First-principles data

| formula | symmetry | system | theory | remark | result |
|---|---|---|---|---|---|
| Y2LuHf3Ir6 | Immm | - | PBEsol | - | volume 18 Å³ per atom |
| Mg2CdZnTe4 | I-42m | under biaxial strain of -2% in the (001) plane | r2SCAN | - | hole mass (harmonic mean over directions) 0.352 m_e; energy relative to the unstrained cell 4.053 meV/atom; mean in-plane stress, positive in tension -0.964 GPa |
| GePb4C4Sn | I-4 | - | PBEsol | without LO-TO splitting | highest zone-center phonon frequency 546 cm⁻¹ |
| Ti3In5 | Cmmm | - | PBEsol | - | lowest optical phonon at the zone centre (negative if imaginary) 84.78 cm⁻¹ |